cubic GaAs by DFT-r2SCAN -> energy of cohesion 3.30 eV per atom [measured: cohesive energy 3.26 eV per atom (printed per chemical bond, four bonds per atom pair)]